PBEsol predicts that RbZnAlP2 (rubidium zinc aluminum phosphide) in P3m1 (temperature: 300) has a maximum directional κ_lat at T = 300 K from the phonon BTE with PBEsol force constants of 6.23 W/(m K), an average lattice thermal conductivity of the isotopically pure crystal at 300 K (BTE, PBEsol) of 4.88 W/(m K), a four-phonon scattering fraction for heat-carrying phonons at 300 K (BTE, PBEsol) of 12 % and a PBEsol BTE phonon MFP at 50% thermal conductivity accumulation at 300 K of 17.9 nm.
PBEsol gives Al2UO6 in P-31m (temperature: 300) a maximum directional κ_lat at T = 300 K from the phonon BTE with PBEsol force constants of 20.96 W/(m K), a PBEsol Boltzmann-transport lattice thermal conductivity κ_l along the lowest-κ direction at 300 K of 20.74 W/(m K), a κ_L,max/κ_L,min at 300 K from the PBEsol phonon BTE of 1.01, an average lattice thermal conductivity of the isotopically pure crystal at 300 K (BTE, PBEsol) of 20.84 W/(m K), a mean frequency-normalised phonon broadening at 300 K from Boltzmann transport with the PBEsol functional of 1.0 % and a relative contribution of phonon coherences to the lattice thermal conductivity at 300 K (BTE, PBEsol) of 2 %.